Simulation summary

tetragonal RhIrMo₂ in No. 123; PET-MAD-S 1.6 (machine-learned potential) (remark: without LO-TO splitting); highest zone-center phonon frequency 194 cm⁻¹
Hf2TaZr3N6 in R32; SevenNet-l3i5 (machine-learned potential); elastic constant C44 125.4 GPa; Poisson's ratio (Hill average) 0.292; longitudinal speed of sound in a polycrystal 6.545 km/s; transverse speed of sound in a polycrystal 3.550 km/s; elastic Debye temperature 518.9 K
triclinic Ge₃Se₄O₂ in No. 1, -1.2% biaxial strain parallel to (010); r2SCAN meta-GGA; energy relative to the unstrained cell 1.458 meV/atom; mean in-plane stress, positive in tension -0.839 GPa
cubic AuPt₇ in No. 225; GFN1-xTB (tight binding); elastic constant C11 184.6 GPa; elastic constant C12 190.3 GPa; elastic constant C44 -13.64 GPa
orthorhombic In₄PtAgCa₂ in No. 38; PET-OMat-S (machine-learned potential); formation energy -0.52 eV per atom
monoclinic Pb₄SSe₂Te in No. 10; DFT-LDA; lowest optical phonon at the zone centre (negative if imaginary) -35.68 cm⁻¹
MoAuSe4 in P2/m; GGA-PBEsol; calculated band gap 0.00 eV
In3Al3As5Sb in Cm; GGA-PBEsol; calculated band gap 0.41 eV
tetragonal Cu₂La₄O in No. 139; HSE06 hybrid DFT; calculated band gap 0.00 eV
tetragonal Ga₂SbS₄ in No. 87; HSE06 hybrid DFT (remark: without LO-TO splitting); highest zone-center phonon frequency 396 cm⁻¹
beta-WB; optB88-vdW; lowest optical phonon at the zone centre (negative if imaginary) 142.3 cm⁻¹
monoclinic AlFeO₄ in No. 14, at the lattice parameters of RuAlO₄; DFT-LDA; density of states within about 0.4 eV of the Fermi level 0.475 states/eV per atom; spin polarisation near the Fermi level -14.32 %; largest spin moment on one atom 2.062 μB